DFT results

a bilayer of GaSe-type Ga2SSe (Se-Ga-Ga-S from the bottom) on HfS2 midway between AbC AccA and AbC BaaB stacking, sites lettered from the bottom, anions in capitals, strained to a common lattice; HSE06-D3(BJ) on r2SCAN+rVV10 geometries (remark: not checked against measurements; sensitive to the layer spacing, which this method didn't relax); energy relative to AbC AccA stacking 26.25 meV per unit cell
interstitial H in amorphous In-Ga-Zn oxide (In:Ga:Zn = 2:3:1), 174-atom sample no. 2; HSE06 (relaxed in HSE06) + transition-state theory with r2SCAN prefactors (remark: a learned potential made the glass; the activation energy is too high, to judge by measurements); log10 of the defect's diffusivity in cm²/s (charge +1, at 100 °C) -21.7; log10 of the defect's diffusivity in cm²/s (charge +1, at 200 °C) -17.4
hexagonal AlN (space group No. 186), Cd replacing Al at an edge-type threading dislocation with an a-type Burgers vector, Burgers vector 1/3⟨11-20⟩, line along [0001], glide plane (1-100), core structure: 4 ring, one defect per 10.0 Å of line; r²SCAN (remark: this method missed its lab check in Si; the clean core has a lower form, which was corrected for); binding energy to the dislocation (positive if they attract, charge -1) 2.30 eV; binding energy to the dislocation (positive if they attract, charge 0) 2.56 eV
gallium and vanadium co-doped tetragonal-phase ZrO₂ (P42/nmc), at 3.12% and 3.12% of cation sites, respectively, fully relaxed, single Zr₃₀GaVO₆₄ SQS; r²SCAN (remark: the same calculation in r2SCAN+rVV10 missed its lab check); energy relative to the polar Pca21 phase -4.6 meV per formula unit
cluster of 3 Mg atoms on Si(111) with each top Si atom bonded to one CH₃, lowest-energy 2D structure, lying flat; r2SCAN+rVV10; shortest Mg-Mg distance within the cluster 3.23 Å; shortest distance to a surface H atom 3.36 Å; net Bader charge on the cluster 0.12 e; net Hirshfeld spin moment on the cluster 0.0 μB; adhesion energy against the free cluster frozen in this shape (positive if bound) 0.39 eV
cubic MgZn₇Se₈ (space group No. 216), Na incorporated on the Mg sublattice (Na_Mg), ordered alloy, chemical potentials referenced to the elemental phases; HSE06 (remark: a lower state may be missing; not checked against measurements); formation energy with Fermi level in mid gap 1.72 eV; most stable charge with Fermi level in mid gap -1 e; formation energy with Fermi level at valence band top (charge -1) 2.97 eV
bare tetragonal SrTiO3(001), TiO2-ended, ordered monolayer of the thiol C18H38S (R-SH → RS* + H*, R = octadecyl, H* on a surface anion); BEEF-vdW on rev-vdW-DF2 geometries (remark: not checked against measurements; a small difference, which magnifies errors; at one density or more, protons moved, so the layer isn't quite the equation's product); reaction energy per added molecule (on going from 3.30 to 4.95 per nm², negative if favourable) -2.0 eV
α-cristobalite SiO2(101) with 4.9 single silanols per nm², reaction O-TaCl4* + H2 → O-TaHCl3* + HCl (co-reactant's ligand exchange; following O-H* + TaCl5 → O-TaCl4* + HCl; the grafted Ta is bonded to one O and one OH of the surface), 1.63 nm² cell; r2SCAN+rVV10 (remark: not checked against measurements); adsorption energy before reaction (negative if bound) -0.08 eV; reaction energy (from the separated reactants to the separated products) 1.47 eV; reaction energy (from the separated reactants to the separated products, at the best site found) 1.29 eV; reaction energy (from the separated reactants to the adsorbed products, before desorption) 1.18 eV; desorption energy of the gaseous product 0.30 eV
hydrogen-terminated germanium (111) with one Ge-H bond per top-layer atom, etch step (*Ge)GeCl3 + HCl(g) → *GeH + GeCl4(g) (HCl breaking the last Ge-Ge back bond), simulation cell of 1.25 nm²; HSE06-D3(BJ)//r2SCAN+rVV10 (remark: r2SCAN+rVV10 missed its lab check on barriers); activation barrier (from the adsorbed state) 2.39 eV; transition-state energy (relative to the separated reactants) 2.12 eV; reverse barrier (from the adsorbed products) 1.78 eV; overall barrier (largest rise from any state to a later one, desorption included) 2.39 eV
bilayer of WSiGeN4 (N-Si-N-W-N-Ge-N from the bottom) on MoSi2N4 sliding from AbBcBbA BcCaCcB to AbBcBbA CaAbAaC stacking, sites labeled bottom to top, uppercase for anions and lowercase for cations, strained to the same lattice parameter; LDA (remark: not checked against measurements); peak interlayer shear stress (out of AbBcBbA CaAbAaC stacking) 442 MPa
one additional F atom incorporated in an amorphous Ru₇₀Ta₃₀ matrix, single model, transition state limiting the easiest long-range path, neighbours Ta (2.04 Å), Ta (2.06 Å), Ru (2.24 Å), ZPE not included; PBEsol on rescaled r2SCAN geometries (remark: not checked against measurements; for H in metallic glasses such barriers are mostly above the measured ones; a learned potential made the glass); activation energy of permeation (per atom, from F2 gas) 0.74 eV
reaction Ni(iPr-amd)* + H* → Ni* + HiPr-amd* on Ni/Si-terminated NiSi(010) (axes b < a < c), HiPr-amd: N,N'-diisopropylacetamidine, iPr-amd: N,N'-diisopropylacetamidinate; r2SCAN+rVV10//rev-vdW-DF2 (remark: the same calculation in rev-vdW-DF2 missed its lab check); activation barrier from the separately adsorbed reactants 1.66 eV
bare β-Si3N4(10-10), surface N atom (bonded to 2 Si, and to Al of the adsorbate; level with the adsorbate-free surface's top heavy atom; one of 2 alike) beside reacted AlMe3 (split into CH3Al (on N) and 2 × CH3 (on Si)), coverage 0.76 per nm²; PBEsol ΔSCF on r2SCAN+rVV10 geometries (remark: its lab check passed, but had no case like this; other products may be lower); core-level N 1s binding energy (from the vacuum level of the adsorbate-free surface, calibrated to one measured line) 402.72 eV; core-level N 1s binding-energy shift (relative to the substrate's own line) -0.94 eV
reaction Co(iPr-amd)2* → Co(CH3CH(CH3)NC(CH2)NCH(CH3)CH3)(iPr-amd)* + H* on Si-terminated CoSi2(111) precovered with 6.1 H per nm², 1.49 nm² cell, iPr-amd: N,N'-diisopropylacetamidinate; harmonic transition-state theory on RPBE//rev-vdW-DF2 (remark: any barrier to entering the layer is left out; may be too fast, as any rise to the separated fragments isn't counted; may be bound too weakly, as this method favours another spin); log10 of the reaction probability per collision from the gas (300 °C, if the layer doesn't block it) -32.4
a 6-atom Pt cluster on Rh(111), lowest heaped or upright form; PBEsol; shortest Pt-Pt distance within the cluster 2.55 Å; shortest distance to a surface Rh atom 2.51 Å; net Bader charge on the cluster -0.69 e; net Hirshfeld spin moment on the cluster 0.0 μB; adhesion energy against the free cluster frozen in this shape (positive if bound) 14.22 eV
a free-standing (100) film of 8 cation layers cut from tetragonal (P42/nmc) Hf0.5Zr0.5O2, indexed on a 3.6 × 3.6 × 5.2 Å cell, Hf and Zr in alternate planes, with 2 H2O taken up on each face per 37 Å² cell; LDA on r2SCAN+rVV10 geometries (remark: the same calculation in r2SCAN+rVV10 missed its lab check; the bare film is only metastable); energy change from the bare film (per H2O taken up, negative if favorable) -2.100 eV